First-principles data

tetragonal AgIn4AlSe8 [P-42m, no. 111] was studied in r²SCAN+rVV10, where its ab-plane effective electron mass equals 0.15 mₑ and its electron mass parallel to the c-axis equals 0.20 mₑ.